DFT results

PBEsol on HSE06 geometries predicts that v<sub>In</sub> in bixbyite In<sub>2</sub>O<sub>3</sub> (Ia-3, No. 206) (charge +2, spin 3/2, on the In site with 6 O at a mean 2.19 Å, about C2 symmetry, nucleus: In with 6 O at 2.10 to 2.27 Å, 2.27 Å from the atom with the most spin, mean of 2 alike) (remark: a lower, rearranged state exists; the state is in doubt; the ground state is unsure; not a gapped ground state in this method) has a quadrupole coupling eQVzz/h of ¹¹⁵In of 129 MHz and a net spin on the atom (in its Voronoi cell) of -0.004 electrons.
HSE06 hybrid DFT gives the F<sub>O</sub>-F<sub>i</sub> complex in ZnGaInO<sub>4</sub> (P2/m, No. 10) (Ga and Zn ordered in rows, charge +1, spin 1/2, on the O site with 2 Ga and 2 Zn at a mean 1.99 Å, about C1 symmetry, nucleus: In with 6 O at 2.16 to 2.23 Å, 5.15 Å from the atom with the most spin) a quadrupole coupling eQVzz/h of ¹¹⁵In of 188 MHz, a field-gradient asymmetry η of 0.52, a net spin on the atom (in its Voronoi cell) of -0.001 electrons and a net p spin on the atom (in its PAW sphere) of -0.001 electrons.